Calculations on BaSrSn2S4 [P2/m] with RPA@r²SCAN yield a formation energy of -1.43 eV per atom. Calculations on Pb4ZnS4Se [R3m] with r2SCAN yield a formation energy of -0.55 eV per atom. Calculations on Ca2Au2AsP [C2/m] with LDA (remark: doubtful: it includes the strain energy of another functional's geometry) yield a formation energy of -0.94 eV per atom. With PBEsol, we obtain for BaSrB2S5 [P1] a formation energy of -1.20 eV per atom. With WC, we obtain for Ga6NP4As [R3] (remark: doubtful: it includes the strain energy of another functional's geometry) a formation energy of -0.31 eV per atom. With HSE06, we obtain for Ti2MoGa2 [C2/m] (remark: doubtful: it relaxed to a cell whose proportions differ from the given one's by over 8%) a formation energy of -0.34 eV per atom. With WC, we obtain for Ba2Sr2SSe3 [Pmmm] a formation energy of -2.23 eV per atom. With HSE06, we obtain for InGaNAs [R3m] (remark: doubtful: it includes the strain energy of another functional's geometry) a formation energy of 0.04 eV per atom. Calculations on BaZnSiGe2 [I4mm] with r2SCAN yield a formation energy of -0.31 eV per atom. With r2SCAN, we obtain for Ta3Mo5 [Cmmm] a formation energy of -0.17 eV per atom. Calculations on Mg3HgO4 [P4/nmm] with LDA (remark: doubtful: it includes the strain energy of another functional's geometry) yield a formation energy of -2.39 eV per atom. With PBEsol, we obtain for La2PdIrAl4 [Amm2] a formation energy of -0.75 eV per atom. With N12, we obtain for Pd4ZnCuAl2 [Cmmm] a formation energy of -0.67 eV per atom. Calculations on MoPtNi2 [I-4m2] with HSE06 yield a formation energy of -0.10 eV per atom. Calculations on Ta2TiVSi4 [Pmm2] with PBEsol yield a formation energy of -0.41 eV per atom. With mBEEF, we obtain for Ti3Ge [Cmcm] a formation energy of -0.44 eV per atom. Calculations on BaRh2Ga [R-3m] with PBEsol yield a formation energy of -0.41 eV per atom. Calculations on Li3SbSe3S [Cm] with PET-OMat-S+D3(BJ) (machine-learned potential) yield a formation energy of -0.81 eV per atom. Calculations on CaBr2 [Fm-3m] with PBEsol yield a formation energy of -2.14 eV per atom. Measurements on CaBr2 (Pnnm) find a formation enthalpy of -682.8 kJ/mol. Calculations on Nb3WS8 [C2/m] with LDA yield a formation energy of -1.27 eV per atom. Calculations on Ta2W3IrAl2 [P4mm] with PBEsol yield a formation energy of -0.11 eV per atom. With PBEsol, we obtain for HfPtS2 [R-3m] a formation energy of -0.87 eV per atom. Calculations on Ga3AlSeTeS4 [Cm] with r2SCAN yield a formation energy of -0.79 eV per atom. Calculations on MoTa2VC2 [Pm] with PET-OMAD-S (machine-learned potential) yield a formation energy of -0.51 eV per atom. With PET-MAD-S 1.6 (machine-learned potential), we obtain for In5GaN2P2As2 [P1] a formation energy of -0.19 eV per atom. With PBEsol, we obtain for Y6Zn3Al2Ga [Immm] a formation energy of -0.45 eV per atom. Calculations on BaMgCu2V2O8 [P-3] with SCAN+rVV10 yield a formation energy of -2.50 eV per atom. With rMS-RPBEl, we obtain for LaInSe2 [P21] a formation energy of -1.31 eV per atom. With PBEsol, we obtain for YSc6InN8 [Cmmm] a formation energy of -1.72 eV per atom. Calculations on ZrNbV4 [F-43m] with HSE06 (remark: doubtful: it includes the strain energy of another functional's geometry) yield a formation energy of 0.03 eV per atom. Calculations on K3TeO3F3 [R3] with LDA (remark: doubtful: it includes the strain energy of another functional's geometry) yield a formation energy of -2.24 eV per atom. Calculations on Cs4KNaAt6 [C2/m] with PBEsol yield a formation energy of -1.44 eV per atom.